First-principles data

According to r2SCAN on HSE06 geometries, Sr(Ga) in GaN (gallium(III) nitride) (charge 0, spin 1/2, about Cs symmetry, nucleus: Ga with 4 N at 1.93 to 1.95 Å, 4.61 Å from the atom with the most spin, mean of 2 alike) has a quadrupole coupling eQVzz/h of ⁶⁹Ga of -4.78 MHz and a net spin on the atom (in its Voronoi cell) of 0.004 electrons.